DFT results

crystal	symmetry	case	theory	remark	result
BaTiSi3O9	P-6c2	interstitial H	r2SCAN, against HSE06's band edges	-	donor ionisation energy (E_C − E_D) 1.52 eV; deepest defect transition level, from the nearer of the VBM and CBM 1.52 eV; defect formation energy of the +1 hydrogen interstitial at the valence band edge with respect to gaseous H2 -1.95 eV
Mn13Ge2I24	#147	-	r2SCANh	-	heat of formation -0.78 eV/atom
Ag2Al6AsP3S4	#10	-	DFT (r2SCAN)	-	mean atomic volume 21.4 Å³/atom
PbZn31Te32	#215	-	r2SCAN+rVV10	-	heat of formation -0.51 eV/atom
CuHfF7	#4	-	r2SCAN+rVV10	-	rigidity modulus 59 GPa; elastic modulus (E) 141 GPa
Ag2CdO(CO3)	Pmma	-	r2SCAN+rVV10	-	total magnetic moment per atom 0.00 μB/atom
ScAl2Te4	#166	-	optB88-vdW	-	total magnetic moment per atom 0.00 μB/atom
Cs3W2Si2N8	#25	-	DFT (r2SCAN)	-	ρ 5.51 g/cm3; energy relative to the most stable decomposition products 146 meV per atom; cohesion energy 5.10 eV/atom; N(E_F) 0.20 per eV per atom
Na2Mg3Fe5O10	#2	-	r2SCAN+U+rVV10	-	total magnetic moment per atom 0.00 μB/atom
monoclinic WP2	-	(20-1) surface plane	DFT (r2SCAN)	on (20−1), next to P	dissociative adsorption barrier of gas-phase H2 (r2SCAN) 0.61 eV; TS energy for H2 bond scission calculated with the r2SCAN meta-GGA 0.61 eV; final-state energy for H2 dissociation onto adjacent sites (r2SCAN) -0.32 eV
CsSb4O6I	P6/mmm	-	hybrid DFT (HSE06)	-	calculated band gap E_g 3.40 eV
CuPN2	#122	(112) surface plane	r2SCAN+rVV10	may be polar	specific surface energy 1.89 J/m²